Simulation summary

Compound  Space group  Case  Theory  Valence band maximum below the vacuum level [eV]
caesium hexafluorocobaltate(IV) (Cs2CoF6)  Fm-3m, cubic  (331) surface, terminated by 2 F over Cs, from the bulk band edges  r²SCAN+U  7.99
(110) InAl3As4 surface  P-43m, cubic  terminated by InAlAs2 over As, from the bulk band edges  HSE06 hybrid DFT  5.62
(100) orthorhombic calcium zirconium trioxide surface  Pnma, orthorhombic  terminated by 2 O over CaO, from the bulk band edges  HSE06 hybrid DFT  7.44
(012) C9H10AgNO2 surface  P2_1, monoclinic  terminated by H (out of CNH3) over H, C (out of CH2), C, 2 H, H (out of CH4), C, OH, ONH, half a layer of C, Ag2C2 (out of Ag2C3H2), C2O, CH, CNH2 (out of CNH3) and 2 H, from the bulk band edges  HSE06 hybrid DFT  5.87
(100) defect chalcopyrite zinc gallium telluride surface  I-4, tetragonal  terminated by 2 Te over ZnGa2, from the bulk band edges  HSE06 hybrid DFT  6.00
(010) K3AuSn4 surface  Pmmn, orthorhombic  terminated by K over Sn, from the bulk band edges  HSE06 hybrid DFT  2.24
Zn3TeSe2  Cc  (33-1) surface, ending in Zn2TeSe2 over Zn, from the bulk band edges  HSE06 hybrid DFT  5.95
(10-17) Mg2SeS surface  R-3m, rhombohedral  terminated by half a layer of Se over Mg, from the bulk band edges  HSE06 hybrid DFT  5.96